Simulation summary

At the vdW-DF2 level, the tungsten titanium nitride W3TiN4 [P3m1] (remark: doubtful: it includes the strain energy of another functional's geometry) shows a ΔHf of -0.6 eV atom⁻¹. According to r2SCAN+D3(BJ), Ir4SeS3F4 [R3m] has a ΔHf of -1.0 eV atom⁻¹. According to MACE-MPA-0 (machine-learned potential), FeNi7 [Fm-3m] has a ΔHf of 0.0 eV atom⁻¹. According to TPSS, the Y-Sc-Zn-Ag compound YScZnAg [P4mm] (remark: doubtful: it includes the strain energy of another functional's geometry) has a ΔHf of -0.3 eV atom⁻¹. At the PET-MAD-S 1.6+D3(BJ) (machine-learned potential) level, the gold titanium fluoride Au2TiF6 [P-31m] shows a ΔHf of -2.3 eV atom⁻¹. According to HSE06, ordered Cs1.5Li0.5Mo0.5W0.5O4 [P3m1] has a ΔHf of -2.1 eV atom⁻¹. According to r2SCAN, the Ti-Ni-Cu compound Ti4Ni3Cu [Pmmm] has a ΔHf of -0.3 eV atom⁻¹. At the PET-OMAD-S (machine-learned potential) level, ordered Rb0.5Li0.5GaS2 [I-4] shows a ΔHf of -0.9 eV atom⁻¹. At the PBEsol level, TaTiGeSi3 [C2] shows a ΔHf of -0.6 eV atom⁻¹. At the WC level, the cesium gold cadmium selenide CsAuCdSe2 [Cmme] shows a ΔHf of -0.7 eV atom⁻¹. According to SOGGA, the Ti-Ir-Rh-Ga compound TiIrRhGa [I-4m2] has a ΔHf of -0.9 eV atom⁻¹. According to PET-MAD-S 1.6 (machine-learned potential), the Al-Zr-Zn-Sn compound AlZrZnSn [Pmmm] has a ΔHf of -0.4 eV atom⁻¹. At the PBEsol level, Ga7AlN5As3 [P3m1] shows a ΔHf of -0.2 eV atom⁻¹. According to SevenNet-0 (machine-learned potential), the yttrium hafnium oxide Y2HfO5 [C2/c] has a ΔHf of -3.6 eV atom⁻¹. According to PBEsol, MnZnSn [P4/nmm] (remark: not the ground state) has a ΔHf of 0.0 eV atom⁻¹. At the SCAN level, the sodium strontium phosphide NaSrP [F-43m] shows a ΔHf of -1.0 eV atom⁻¹.